First-principles data

Compound, Space group, Case, Method, Remark, Result
CHCHCO(a) → CCHCO(a) + H(a) on the Ru(0001) facet, -, -, harmonic transition-state theory on RPBE//rev-vdW-DF2, -, "log10 of the forward rate constant in s⁻¹ at 200 °C 9.9; log10 of the forward rate constant in s⁻¹ at 300 °C 10.5; log10 of the forward rate constant in s⁻¹ at 400 °C 10.9; 300 °C reverse rate constant per site at unit coverages, log10(k/s⁻¹) 8.3"
amorphous InGaZnO4, -, "O atom (bonded to 1 In, 1 Ga and 1 Zn at 1.87 to 2.09 Å), defect-free, quenched sample 1", LAK on r2SCAN geometries, such values missed their lab check; a learned potential made the glass, nuclear quadrupole coupling constant C_Q of ¹⁷O 4.04 MHz
vacant O site near the junction of Si₄O₅N₂ with the (001) surface of Si, -, "0.8 Å into the amorphous Si4O5N2 from interface 1, total charge 0, reaction: among the atoms of Si-Si + H2, a step that breaks H-H and forms Si-H and Si-H", r2SCAN+rVV10, one path at one site in one model; not checked against measurements, EIS relative to neutral site + H₂(g) 0.29 eV; energy of the reaction-path end point relative to the neutral site and H₂ at infinite separation -1.70 eV
intermediate in the aqueous cleavage of the Ge-Si bond of GeH2(SiH3)-SiH3 (a cluster model of SiGe) by water (helped by ethylenediamine), -, "3 further explicit waters, etchant at 1 mol/L, direct path with no adduct; at this point: with the bond broken and a new group on the center", ωB97M-V/SMD//B3LYP-D4, -, charge of the central Ge in Knizia's intrinsic atomic orbital scheme 0.63 e; intrinsic atomic orbital (IAO) charge of the departing silicon -0.28 e; Ge-O WBO (newly formed bond) 0.72
excess In atom in a SiC:H dielectric with 42% H, -, "cell average, taking the minimum-energy configuration from each cell", PBEsol on r2SCAN geometries, not checked against measurements; the glass is a bond-switching model, donor level (+1/0) above Ev 1.45 eV
amorphous HfO₂ with 6.7 OH/nm², -, "reaction Hf(NEtMe)4 → HfC12H32N4(H)* (in which the surface's O-H bond parts, with what it took from the surface in brackets; Hf(NEtMe)4 = tetrakis(ethylmethylamido)hafnium) at a full inhibitor layer of butanethiol (bound by BuSH + OH* → C4H9S* + H2O; 3.3 per nm²), simulation cell cross-section 1.19 nm²", ωB97M-V//r2SCAN+rVV10, "not checked against measurements; from a constrained structure, not a true saddle; one patch of a glass that a learned potential made; the top may be a constrained point on the way into the layer", "transition-state energy relative to the separated reactants -0.70 eV; shift of the transition-state energy by the inhibitor, inhibited less uninhibited surface, each at its best site 0.95 eV"
"aqueous cleavage of the Ge-Si bond of GeH-Si at a corner of a ten-atom cage cut from silicon and capped with H, as on a (111) face, with Si elsewhere (a cluster model of SiGe) by OH⁻", -, "direct mechanism with no adduct intermediate, 3 additional explicit waters, etchant concentration 1 mol/L", LC-ωPBE-D3(BJ)/SMD//B3LYP-D4, this method missed its lab check, "ΔGRC relative to isolated reactants (T = 25 °C) 30.1 kJ mol⁻¹; Gibbs energy with respect to the infinitely separated reactants of the intermediate with the bond cleaved and a new group attached to the centre at 25 °C 131.4 kJ mol⁻¹; free energy of the hydrogen-transfer transition state TS2 with respect to the isolated reactants at 25 °C 144.4 kJ mol⁻¹; G_rel of the product complex (25 °C, reference: infinitely separated reactants) 56.0 kJ mol⁻¹"
θ-Al2O3, C2/m, "interstitial H, in its lowest form at each charge", DD-r2SCAN, not checked against measurements, "charge-state +1 relaxation volume, Fermi level pinned to the valence band edge 2.5 Å³; relaxation volume for q = +1, EF at the CBM 9.7 Å³; dE_f/dε_∥ ((001) biaxial strain, tension positive, charge state +1, EF = E_VBM) -76 meV/%; strain derivative of the defect formation energy under uniaxial tension along [100], charge state +1, Fermi level at the VBM -38 meV/%"
the gas-phase dissociative electron attachment e⁻ + TiFCl3 → TiFCl2⁻ + Cl, -, -, B2GP-PLYP-D3(BJ)//ωB97X-D3(BJ), not checked against measurements, 0 K thermochemical threshold energy 2.26 eV
gaseous TeH(tBu), -, name: (tert-butyl)hydridotellurium, ωB97M-V without VV10//ωB97X-D3(BJ), not checked against measurements, mean electronic polarisability at zero frequency 14.0 Å³
orthorhombic Mo₂Ni₆P₃, Pmmn, "DFT-r2SCAN optimised structure, a0 < c0 < b0", DFT-PBEsol, -, ballistic conductance per unit area across the (001) plane 0.321 ×10¹⁵ S/m²; ballistic conductance per unit area across the (100) plane 0.406 ×10¹⁵ S/m²; ballistic conductance per unit area across the (010) plane 0.289 ×10¹⁵ S/m²; ballistic conductance per unit area across the (110) plane 0.400 ×10¹⁵ S/m²; ballistic conductance per unit area across the (101) plane 0.392 ×10¹⁵ S/m²; ballistic conductance per unit area across the (011) plane 0.321 ×10¹⁵ S/m²
diamond-cubic Ge, Fd-3m, "interstitial F next to interstitial H, at the measured lattice, charge 0, atom: Ge with 4 Ge at 2.43 to 2.45 Å, 4.9 Å from the defect", r2SCAN ΔSCF, such values missed their lab check; one k-point can split like atoms by about 0.3 eV, "EB(Ge 2p) − EB(Ge 2p, perfect crystal) -0.12 eV; Ge 2p initial-state CLS vs. defect-free bulk -0.11 eV; final-state contribution to the Ge 2p core-level shift relative to the perfect crystal -0.01 eV"